Calculated properties

Crystal; Space group; System; expt.; Theory; Remark; Result
AlIn₃PAs₃; Pm; at 6 GPa; -; DFT (PBE); doubtful; harmonic mean of the directional hole effective masses 0.126 m₀
YCo4Ga8; I4/mmm; -; -; DFT (PBE); -; "lattice parameter along the a axis 8.524 Å; cell length c 5.177 Å"
AuInSe2; P3m1; -; -; DFT (PBEsol); -; "D_calc 7.071 g/cc; ⟨dNN⟩ 2.579 Å; lattice parameter along the a axis 4.304 Å; cell length c 6.876 Å; avg. NN distance at the In site (4 neighbors) 2.678 Å"
Ga₂AlBAs₄; Pm; -; -; DFT (PBE); -; calculated smallest direct gap 0.605 eV
TiO₂ (titania); P4₂/mnm; in the unit cell of SnO₂; unstrained TiO2 (anatase, I41/amd): hole mass = 0.8 m_e; WC; -; harmonic mean of the directional hole effective masses 2.314 m₀
Ga₃AlAs₄; P3m1; -; -; GLLB-SC; -; harmonic mean of the directional hole effective masses 0.178 m₀
PdNi; Pm-3m; -; -; MACE-MPA-0 (machine-learned potential); without LO-TO splitting; highest Γ-point phonon frequency 197 cm^-1
PtTe₂ (platinum ditelluride); -; freestanding sheet; -; PET-OMAD-S+D3(BJ) (machine-learned potential); -; lowest optical phonon frequency at Γ (imaginary shown as negative) 129.3 cm^-1
MoVS4; P-6m2; -; -; HSEsol; -; largest atomic spin magnetic moment 1.115 μB
CaCO₃ (calcium carbonate); Pnma; -; -; DFT (PBEsol); -; calculated E_gap 4.77 eV
CdCoO2; R-3m; +2.4% biaxial strain in the (0001) plane; -; DFT (PBEsol); -; "lattice parameter along the a axis 3.139 Å; cell length c 15.62 Å; D_calc 7.603 g/cc; ⟨dNN⟩ 2.186 Å; smallest first-neighbour distance of oxygen 2.137 Å; maximum first-shell bond length around oxygen 2.333 Å"
Y2HfSiO7; Cm; -; -; SevenNet-0 (machine-learned potential); -; cell volume per atom 14.9 Å^3/atom